Computed values

transition-state theory on HSE06-D3(BJ)//r²SCAN+rVV10 predicts that the reaction C-H* + RuO4 → C-(RuO4·H)* at a full inhibitor layer of butyl(dimethylamino)dimethylsilane (bound by SiMe2(nBu)(NMe2) + H* → SiC6H15* + C2H7N; 0.7 per nm²) on model SiOCH: methylated a-SiO<sub>2</sub>, 2.8 Si-CH<sub>3</sub> nm⁻², 1.4 OH nm⁻² (1.45 nm² slab cell, gas phase at 10 Pa) (remark: not checked against measurements; one patch of a glass that a learned potential made; the product can fall back, so it assumes a further step that takes 1 s; the slab may have a lower form; with estimated vibrations) has a base-10 logarithm of the per-site net rate in s⁻¹ at 150 °C, assuming no competing reactions of -8.6, a base-10 logarithm of the per-site net rate in s⁻¹ at 250 °C, assuming no competing reactions of -6.9 and a base-10 logarithm of the per-site net rate in s⁻¹ at 350 °C, assuming no competing reactions of -5.7.